{"formula": "monoclinic HfO2", "case": "F_O-Zr_Hf pair, charge 0, spin 1/2, on the O site with 3 Hf at a mean 2.08 Å, about C1 symmetry, nucleus: Zr with 6 O at 2.13 to 2.27 Å and 1 F at 2.22 Å, part of the defect and with the most spin", "xc": "DD-PBE0 on HSE06 geometries", "remark": "not checked against measurements; the sign means little, as η is near 1", "e²qQ/h (⁹¹Zr) [MHz]": -35.3}
{"formula": "(101)-oriented SiO2 in the alpha-cristobalite phase with 4.9 surface F atoms per nm²", "case": "etch step (*O)2SiF2 + ClF3(g) → (*O)SiF3 + *OClF2 (ClF3 breaking the Si-O back bond; once the site has reacted with 1 HF), 1.63 nm² cell", "xc": "r2SCAN+rVV10", "remark": "not checked against measurements", "ΔE_r for the best of the sites examined (separated reactants to product) [eV]": -0.81}